Calculated properties

| Crystal | Space group | Case | Theory | Result |
|---|---|---|---|---|
| B4N2PAs | R3m | under uniaxial strain of -1.5% in the [0001] direction | PBEsol | volume 9.0 Å³ per atom |
| Ta2BaK2O7 | I4/mmm | - | PBEsol | calculated smallest direct gap 2.434 eV |
| ZnCd3Te4 | I-42m | - | MACE-MPA-0 (machine-learned potential) | lowest optical phonon at the zone centre (negative if imaginary) 36.71 cm⁻¹ |
| CoRh2Zn | Cmmm | on the lattice of IrRh2Zn | PBEsol | lowest optical phonon at the zone centre (negative if imaginary) 59.13 cm⁻¹ |
| AgSbTe | C2/m | - | PBEsol | elastic Debye temperature 154.2 K |
| Ni4CoZr | F-43m | external pressure of 2.5 GPa | PBEsol | lowest optical phonon at the zone centre (negative if imaginary) 104.2 cm⁻¹ |
| Ca3MgO4 | Cmmm | -0.8% uniaxial strain along [001] | r2SCAN | longest distance from Ca to its first shell of neighbours 2.402 Å; mean transverse strain 0.189 % |
| RhMoNb6 | Cmmm | - | PBEsol | phonon-limited resistivity at 300 K 11.4 μΩ cm |
| W2Hg3ZnO8 | P1 | - | r2SCAN | volume 15.9 Å³ per atom |
| Ag2Au | Cmcm | - | HSE06 | density of states within about 0.2 eV of the Fermi level 0.236 states/eV per atom |
| Sr6AsN | C2/m | -3% uniaxial strain along [100] | CHGNet 0.3.0 (machine-learned potential) | volume 40.4 Å³ per atom |
| Al4N3Sb | Pmm2 | - | PBEsol+D3(BJ) | density of states within about 0.2 eV of the Fermi level 0.133 states/eV per atom |